First-principles data

Li3Al3Te2O12 (space group R3) by r²SCAN => calculated band gap 3.1 eV
NaAl(CO3)2 (space group R-3) by HSE06 => calculated band gap 6.8 eV
CsGaS2-mC16 (space group C2/c) by PBE => calculated band gap 3.0 eV
ZrNbTe (space group P4/nmm) by r2SCAN+rVV10 => calculated band gap 0.0 eV
tetragonal Cs2PdICl5 (space group I4mm) by HSE06 => calculated band gap 1.9 eV
IrAsS (space group Pca21) by HSE06 => calculated band gap 2.2 eV
cubic Li4MgTe3 (lithium magnesium telluride) (space group P-43m) by r2SCAN+rVV10 => calculated band gap 0.3 eV
monoclinic Rb4LiAgO4 (rubidium lithium silver oxide) (space group C2/m) by r²SCAN => calculated band gap 1.6 eV